First-principles data

1. monoclinic Co2Fe3 [C2/m]: EAM (force field) (remark: without LO-TO splitting) ω_max(Γ) 305 1/cm
2. Fe4O5 [Cmcm]: DFT-PBEsol (remark: not the ground state) net magnetic moment μ 1.90 μB/atom
3. orthorhombic Si3C2 [Imm2], at 5 GPa: PET-MAD-S 1.6 (machine-learned potential) V/N 11.4 Å^3/atom
4. InSe, sheet, +1.6% uniaxial strain in its plane, at right angles to a shortest lattice vector: DFT-r2SCAN electron affinity χ 4.54 eV